We ran r²SCAN on hexagonal ordered Ta0.5Nb0.5B2 (P6/mmm) and found that its cell volume per atom is 9 Å^3/atom.